Relaxed structures from a DFT study of Nb on Si's site at the C core of the 30° Shockley partial in SiC (F-43m)

They can include metastable forms and reference structures, such as a clean host or a free molecule. Learned potentials proposed many of the starting structures, and made any amorphous part.

The defect in the dipole's cell (C288NbSi287, charge -1), relaxed in r2SCAN:
576
Lattice="16.4965 -15.1155 0.7512 15.6266 15.1155 -0.6638 0 0 12.3218" pbc="T T T"
C 9.609 7.24 -0.285
C 13.223 4.71 -0.153
Si 20.343 5.35 -0.164
C 20.325 7.229 -0.165
Si 11.407 7.857 -0.196
Si 22.096 7.87 -0.218
C 11.426 9.751 -0.171
C 18.574 4.715 -0.125
Si 15.004 5.336 -0.127
C 14.989 7.224 -0.134
Si 16.77 7.852 -0.125
C 16.777 9.739 -0.097
Si 13.222 10.371 -0.106
Si 18.558 10.369 -0.109
C 18.586 12.256 -0.052
C 13.269 12.261 -0.033
Si 15.07 12.897 -0.01
Si 10.002 -2.263 0.206
Si 20.633 -2.186 0.172
C 24.322 -2.757 0.329
Si 8.246 -4.767 0.396
Si 24.315 -4.678 0.38
C 8.249 -2.915 0.421
C 6.465 -5.38 0.472
Si 4.743 -2.223 0.581
Si 26.15 -2.174 0.653
C 4.818 -0.326 0.708
Si 3.094 0.312 0.761
C 31.679 -0.323 0.852
Si 29.927 0.315 0.902
C 3.237 2.21 0.919
C 26.303 -0.287 0.957
Si 5.054 2.825 0.977
Si 26.523 2.892 1.139
C 5.096 4.723 1.051
C 8.698 2.316 1.238
C 26.546 4.761 1.172
Si 6.898 5.334 1.168
Si 8.708 7.878 1.23
C 24.752 2.347 1.258
Si 10.551 2.808 1.35
C 10.521 4.708 1.311
Si 22.996 5.388 1.29
C 22.985 7.253 1.302
Nb 8.672 0.266 1.394
Si 21.272 2.846 1.4
C 15.902 4.707 1.421
C 21.236 4.728 1.367
Si 12.311 5.332 1.37
Si 17.675 5.336 1.415
C 12.304 7.226 1.358
C 17.655 7.217 1.41
Si 14.093 7.85 1.403
Si 19.429 7.844 1.387
C 14.106 9.741 1.434
C 19.421 9.717 1.415
C 23.089 -0.308 1.488
Si 19.602 0.32 1.544
C 14.179 2.19 1.456
C 19.517 2.205 1.461
Si 15.948 2.822 1.464
Si 15.894 10.369 1.454
C 15.933 12.259 1.518
Si 17.722 12.897 1.512
C 12.538 -0.337 1.586
C 17.849 -0.318 1.573
Si 14.281 0.303 1.562
Si 24.728 0.529 1.592
C 14.399 -12.905 1.696
Si 16.184 -12.274 1.676
C 16.231 -10.383 1.732
Si 18.018 -9.755 1.741
C 14.451 -5.352 1.746
Si 16.222 -4.721 1.731
C 16.178 -2.836 1.677
Si 12.613 -2.22 1.689
Si 17.944 -2.203 1.674
Si 12.692 -9.741 1.781
C 12.695 -7.864 1.797
C 18.033 -7.863 1.761
Si 14.467 -7.235 1.763
Si 19.82 -7.236 1.794
C 19.812 -5.344 1.773
Si 10.896 -4.745 1.811
Si 21.598 -4.709 1.821
C 10.87 -2.875 1.764
C 21.558 -2.82 1.757
Si 23.335 -2.157 1.781
C 23.413 -7.873 1.906
Si 9.139 -7.25 1.899
C 9.13 -5.387 1.915
C 25.22 -5.326 1.958
Si 5.565 -4.781 2.035
Si 7.322 -2.348 2.016
Si 27.027 -4.726 2.109
C 5.555 -2.929 2.087
C 27.066 -2.833 2.188
Si 28.884 -2.217 2.266
C 7.221 -0.576 2.271
C 2.186 -0.322 2.288
Si 0.44 0.314 2.33
Si 5.684 0.286 2.323
C 29.028 -0.324 2.42
Si 27.296 0.322 2.507
C 5.934 2.183 2.533
C 27.377 2.222 2.649
Si 25.663 5.381 2.735
Si 7.763 2.778 2.772
Si 23.891 2.947 2.827
C 7.794 4.693 2.758
C 23.877 4.797 2.819
Si 9.599 5.321 2.827
C 9.605 7.231 2.798
C 11.466 2.166 2.934
C 22.164 2.224 2.94
C 13.214 4.699 2.927
Si 20.342 5.345 2.916
C 14.984 7.218 2.946
C 20.322 7.222 2.915
Si 11.402 7.853 2.885
Si 22.095 7.857 2.863
C 11.42 9.75 2.911
Si 22.225 0.333 3.039
C 16.856 2.195 3.015
Si 13.252 2.807 2.971
Si 18.618 2.829 2.995
C 18.573 4.712 2.954
Si 14.997 5.329 2.953
Si 16.766 7.847 2.955
C 16.771 9.734 2.985
Si 13.216 10.369 2.976
Si 18.551 10.362 2.971
C 18.576 12.25 3.032
C 15.197 -0.324 3.11
C 20.488 -0.309 3.112
Si 11.578 0.264 3.094
Si 16.946 0.309 3.098
C 13.258 12.261 3.051
Si 15.056 12.896 3.073
C 17.053 -12.905 3.205
Si 18.85 -12.275 3.218
C 13.519 -2.848 3.232
C 18.857 -2.832 3.24
Si 15.274 -2.209 3.204
C 9.863 -0.427 3.206
Si 13.528 -12.269 3.256
C 13.568 -10.381 3.306
C 18.903 -10.381 3.282
Si 15.347 -9.752 3.281
Si 20.7 -9.759 3.335
C 15.357 -7.864 3.299
C 20.72 -7.861 3.349
Si 17.137 -7.235 3.297
C 11.793 -5.371 3.339
C 17.124 -5.348 3.28
Si 13.556 -4.728 3.287
Si 18.903 -4.719 3.296
Si 9.967 -2.263 3.319
Si 20.63 -2.193 3.257
C 10.035 -7.874 3.414
Si 11.806 -7.243 3.35
Si 22.515 -7.233 3.422
C 22.521 -5.324 3.39
C 24.331 -2.748 3.406
Si 8.24 -4.786 3.487
Si 24.318 -4.675 3.46
C 8.224 -2.93 3.522
C 6.459 -5.395 3.553
Si 4.732 -2.239 3.663
Si 26.179 -2.186 3.731
C 4.787 -0.341 3.829
C 31.65 -0.323 3.939
Si 3.065 0.311 3.865
C 26.418 -0.319 4.049
Si 29.903 0.315 3.992
Si 24.773 0.526 3.957
C 3.226 2.209 4.006
Si 5.042 2.823 4.069
C 5.09 4.721 4.136
Si 26.537 2.898 4.225
C 24.78 2.339 4.344
C 26.552 4.765 4.254
Si 6.894 5.33 4.261
Si 8.705 7.874 4.312
C 8.736 2.111 4.368
Si 10.539 2.778 4.441
C 10.511 4.685 4.393
C 21.234 4.726 4.448
Si 22.993 5.385 4.379
C 12.299 7.217 4.438
C 22.985 7.246 4.386
C 14.181 2.19 4.532
C 19.513 2.204 4.541
Si 15.95 2.822 4.541
Si 21.268 2.845 4.484
C 15.903 4.707 4.5
Si 12.304 5.321 4.45
Si 17.676 5.336 4.495
C 17.656 7.219 4.49
Si 14.089 7.845 4.483
Si 19.432 7.846 4.466
C 14.102 9.736 4.513
C 19.427 9.724 4.494
Si 15.889 10.365 4.534
C 12.552 -0.336 4.644
C 23.197 -0.273 4.594
Si 14.289 0.302 4.628
Si 19.591 0.32 4.634
C 15.924 12.255 4.597
Si 17.707 12.894 4.592
C 17.843 -0.319 4.656
Si 8.913 0.21 4.734
C 14.39 -12.905 4.778
Si 16.175 -12.272 4.758
C 16.227 -10.382 4.813
Si 18.014 -9.751 4.823
C 18.032 -7.86 4.842
Si 14.468 -7.235 4.845
C 14.452 -5.353 4.829
Si 16.223 -4.721 4.813
C 10.88 -2.894 4.841
C 16.178 -2.837 4.759
C 21.574 -2.807 4.837
Si 12.618 -2.222 4.763
Si 17.943 -2.203 4.756
Si 12.695 -9.74 4.863
C 12.696 -7.863 4.881
Si 19.82 -7.233 4.876
C 19.816 -5.339 4.854
Si 10.901 -4.76 4.89
Si 21.604 -4.701 4.902
Si 23.363 -2.139 4.869
C 23.41 -7.875 4.99
Si 9.144 -7.271 4.974
C 9.143 -5.422 4.983
C 25.218 -5.328 5.039
Si 5.575 -4.773 5.114
Si 7.344 -2.321 5.112
Si 27.023 -4.728 5.195
C 5.573 -2.907 5.169
C 27.059 -2.835 5.282
Si 28.876 -2.212 5.356
C 2.15 -0.325 5.369
Si 0.42 0.315 5.41
Si 5.691 0.279 5.396
C 29.001 -0.318 5.524
Si 27.248 0.334 5.608
C 5.942 2.174 5.607
C 7.325 -0.505 5.657
C 27.375 2.227 5.736
Si 7.793 2.743 5.841
C 7.802 4.668 5.828
Si 25.66 5.379 5.82
Si 23.896 2.904 5.897
C 23.882 4.774 5.896
Si 9.6 5.316 5.905
C 9.605 7.227 5.877
Si 22.095 7.859 5.942
C 11.498 2.179 6.016
C 22.161 2.225 6.016
C 13.222 4.707 6.007
C 18.574 4.713 6.035
Si 15.002 5.334 6.033
Si 20.342 5.347 5.996
C 14.987 7.221 6.027
C 20.324 7.224 5.995
Si 11.402 7.849 5.965
Si 16.768 7.849 6.035
C 11.422 9.745 5.991
Si 18.551 10.363 6.049
Si 22.259 0.344 6.101
C 16.856 2.196 6.095
Si 13.269 2.818 6.05
Si 18.618 2.831 6.076
C 16.772 9.735 6.064
Si 13.218 10.367 6.056
C 18.568 12.247 6.107
C 13.263 12.258 6.131
C 9.971 -0.373 6.221
C 15.191 -0.322 6.192
C 20.505 -0.302 6.176
Si 11.666 0.288 6.163
Si 16.943 0.31 6.18
Si 15.06 12.896 6.156
C 17.046 -12.903 6.287
Si 13.525 -12.27 6.341
Si 18.843 -12.271 6.302
C 13.517 -2.845 6.315
C 18.861 -2.829 6.318
Si 15.273 -2.208 6.285
Si 20.633 -2.186 6.333
C 13.568 -10.382 6.388
C 18.898 -10.379 6.363
Si 15.346 -9.752 6.364
Si 20.696 -9.761 6.417
C 15.358 -7.865 6.381
C 20.718 -7.862 6.431
Si 11.805 -7.244 6.435
Si 17.137 -7.235 6.379
C 11.792 -5.37 6.426
C 17.125 -5.347 6.361
Si 13.555 -4.727 6.37
Si 18.904 -4.716 6.376
Si 9.997 -2.263 6.374
C 10.032 -7.871 6.503
Si 22.512 -7.235 6.503
C 22.518 -5.327 6.472
Si 8.262 -4.824 6.541
Si 24.314 -4.679 6.542
C 8.28 -3.004 6.538
C 24.321 -2.758 6.491
C 6.467 -5.395 6.627
Si 4.71 -2.233 6.732
Si 26.149 -2.175 6.814
C 4.726 -0.338 6.86
Si 3.037 0.317 6.93
C 31.66 -0.324 7.026
C 26.303 -0.287 7.119
Si 29.916 0.315 7.069
C 3.227 2.212 7.083
Si 5.055 2.817 7.141
C 5.093 4.716 7.215
Si 26.523 2.891 7.303
C 26.547 4.76 7.339
Si 6.902 5.319 7.333
C 7.37 -0.506 7.421
C 8.786 2.145 7.44
C 24.752 2.346 7.421
Si 8.706 7.873 7.391
Si 10.567 2.805 7.518
C 10.525 4.701 7.472
C 21.237 4.729 7.528
Si 12.314 5.332 7.53
Si 22.996 5.389 7.453
C 12.305 7.225 7.519
C 22.987 7.255 7.465
Si 19.437 7.854 7.546
C 23.089 -0.308 7.65
C 14.186 2.194 7.615
C 19.518 2.206 7.622
Si 15.954 2.825 7.623
Si 21.273 2.847 7.562
C 15.906 4.711 7.581
Si 17.679 5.341 7.575
C 17.661 7.224 7.57
Si 14.094 7.85 7.564
C 14.107 9.741 7.595
C 19.435 9.733 7.57
Si 15.895 10.369 7.615
C 12.547 -0.33 7.739
C 17.853 -0.317 7.734
Si 9.014 0.263 7.671
Si 14.291 0.306 7.718
Si 19.604 0.322 7.705
C 15.933 12.259 7.681
Si 17.722 12.897 7.675
Si 16.176 -12.272 7.841
C 16.181 -2.836 7.838
Si 12.62 -2.215 7.848
Si 17.946 -2.202 7.836
Si 24.728 0.528 7.755
C 14.393 -12.905 7.86
C 16.227 -10.382 7.896
Si 18.013 -9.752 7.906
Si 12.693 -9.744 7.945
C 18.03 -7.861 7.924
Si 14.469 -7.236 7.926
C 14.454 -5.353 7.909
C 19.811 -5.342 7.935
Si 16.224 -4.721 7.893
C 10.873 -2.865 7.924
C 21.557 -2.818 7.918
Si 23.334 -2.156 7.942
C 12.697 -7.868 7.961
Si 19.817 -7.234 7.956
Si 10.898 -4.744 7.973
Si 21.597 -4.706 7.982
Si 7.373 -2.304 8.018
C 23.413 -7.881 8.066
Si 9.142 -7.251 8.066
C 9.135 -5.39 8.08
C 25.219 -5.329 8.118
Si 5.584 -4.758 8.185
C 5.596 -2.889 8.22
Si 27.026 -4.728 8.27
Si 5.801 0.269 8.306
C 27.064 -2.835 8.35
Si 28.882 -2.218 8.43
C 2.176 -0.324 8.459
Si 0.434 0.314 8.501
C 29.024 -0.325 8.588
Si 27.294 0.322 8.672
C 5.991 2.157 8.667
C 27.376 2.221 8.813
Si 7.826 2.75 8.911
C 7.811 4.675 8.903
Si 25.662 5.387 8.901
Si 23.891 2.95 8.989
C 23.878 4.801 8.982
Si 9.607 5.323 8.984
C 9.609 7.233 8.957
Si 11.405 7.855 9.046
Si 22.099 7.876 9.022
C 11.496 2.189 9.1
C 22.164 2.226 9.102
Si 13.272 2.821 9.134
C 13.225 4.71 9.088
C 18.577 4.718 9.115
Si 15.006 5.337 9.114
Si 20.345 5.354 9.076
C 14.992 7.226 9.107
C 20.328 7.234 9.075
Si 16.774 7.855 9.116
C 16.783 9.742 9.144
C 11.422 9.752 9.071
Si 13.219 10.371 9.138
Si 18.567 10.373 9.129
Si 11.617 0.3 9.245
Si 22.225 0.335 9.2
C 16.86 2.199 9.176
Si 18.621 2.834 9.156
C 13.262 12.263 9.213
C 18.606 12.261 9.184
Si 15.062 12.897 9.237
C 9.856 -0.339 9.272
C 15.203 -0.321 9.268
C 20.489 -0.307 9.274
Si 16.951 0.313 9.258
C 17.052 -12.904 9.368
Si 13.527 -12.269 9.42
Si 18.851 -12.274 9.38
C 18.901 -10.381 9.444
Si 15.346 -9.751 9.445
C 17.124 -5.347 9.443
Si 13.558 -4.727 9.448
C 13.521 -2.846 9.391
C 18.858 -2.83 9.402
Si 15.277 -2.207 9.364
Si 20.63 -2.191 9.419
C 13.568 -10.382 9.469
Si 20.699 -9.76 9.494
C 15.358 -7.864 9.462
C 20.719 -7.86 9.508
Si 11.808 -7.242 9.511
Si 17.137 -7.234 9.46
C 11.796 -5.372 9.497
C 22.52 -5.322 9.548
Si 18.903 -4.717 9.458
Si 9.965 -2.223 9.452
C 10.034 -7.864 9.583
Si 22.513 -7.231 9.577
Si 8.231 -4.728 9.622
Si 24.317 -4.674 9.62
C 8.205 -2.832 9.616
C 24.331 -2.747 9.567
C 6.464 -5.367 9.708
Si 4.776 -2.225 9.809
Si 26.178 -2.186 9.892
C 4.921 -0.336 9.901
Si 3.146 0.305 9.983
C 31.656 -0.324 10.107
Si 24.773 0.527 10.12
C 26.416 -0.319 10.213
Si 29.908 0.315 10.158
C 3.254 2.204 10.152
Si 5.071 2.81 10.208
C 5.101 4.716 10.282
Si 26.537 2.9 10.387
C 26.552 4.767 10.417
Si 6.9 5.341 10.397
C 8.776 2.162 10.525
C 24.78 2.341 10.506
Si 22.994 5.396 10.54
C 22.984 7.262 10.546
Si 8.707 7.88 10.469
Si 10.56 2.808 10.601
Si 21.269 2.85 10.645
C 10.526 4.706 10.554
C 21.236 4.732 10.609
Si 12.315 5.334 10.611
C 12.307 7.227 10.599
Si 14.096 7.852 10.644
Si 19.439 7.859 10.628
C 14.187 2.196 10.696
C 19.514 2.208 10.703
Si 15.955 2.826 10.704
C 15.908 4.713 10.662
Si 17.681 5.343 10.656
C 17.663 7.227 10.651
C 14.111 9.742 10.674
C 19.441 9.74 10.655
Si 15.9 10.371 10.693
Si 17.737 12.898 10.747
C 12.557 -0.329 10.791
C 17.842 -0.317 10.818
C 23.196 -0.272 10.756
Si 8.979 0.265 10.818
Si 14.295 0.307 10.784
Si 19.591 0.322 10.795
C 15.943 12.261 10.755
C 14.393 -12.905 10.941
Si 16.179 -12.273 10.92
C 16.178 -2.835 10.921
Si 12.615 -2.217 10.917
Si 17.942 -2.202 10.918
C 16.229 -10.382 10.976
Si 18.016 -9.752 10.985
Si 12.696 -9.738 11.025
C 12.697 -7.862 11.042
C 18.033 -7.861 11.003
Si 14.469 -7.233 11.007
Si 19.821 -7.233 11.036
C 14.452 -5.351 10.99
C 19.816 -5.339 11.015
Si 10.899 -4.748 11.038
Si 16.222 -4.72 10.974
C 10.873 -2.887 10.974
C 21.574 -2.806 10.998
Si 23.363 -2.139 11.03
C 23.412 -7.868 11.139
Si 9.135 -7.236 11.134
C 9.124 -5.364 11.139
Si 21.604 -4.7 11.062
C 25.219 -5.324 11.198
Si 5.59 -4.741 11.277
C 5.607 -2.869 11.33
Si 7.377 -2.22 11.258
Si 27.026 -4.726 11.355
C 27.061 -2.834 11.443
Si 28.878 -2.211 11.517
C 7.456 -0.403 11.497
C 2.216 -0.322 11.508
Si 5.808 0.297 11.533
Si 0.46 0.313 11.561
C 29.003 -0.317 11.686
Si 27.249 0.335 11.769
C 5.957 2.201 11.761
C 27.377 2.227 11.896
Si 7.78 2.819 11.954
C 7.797 4.719 11.965
Si 25.658 5.387 11.976
Si 23.896 2.907 12.057
C 23.881 4.778 12.055
Si 9.603 5.334 12.06
C 11.494 2.18 12.18
C 22.161 2.227 12.177
Si 13.268 2.82 12.215
Si 18.618 2.832 12.238
C 10.027 -0.437 12.262
C 20.505 -0.302 12.338
Si 11.672 0.282 12.329
Si 16.939 0.311 12.341
Si 22.258 0.345 12.262
C 16.856 2.197 12.258
C 17.062 -12.905 12.442
Si 15.269 -2.207 12.445
C 15.184 -0.321 12.354
Si 13.527 -12.269 12.502
Si 18.861 -12.278 12.453
C 13.569 -10.381 12.549
C 18.907 -10.384 12.52
Si 15.348 -9.751 12.525
C 15.358 -7.864 12.542
Si 17.138 -7.235 12.54
C 17.125 -5.347 12.522
Si 13.551 -4.725 12.528
Si 18.904 -4.717 12.537
C 13.51 -2.842 12.472
C 18.86 -2.829 12.48
Si 20.704 -9.764 12.57
C 20.722 -7.864 12.587
Si 11.803 -7.237 12.592
C 11.786 -5.364 12.578
C 22.52 -5.326 12.631
C 10.027 -7.858 12.656
Si 22.515 -7.234 12.659
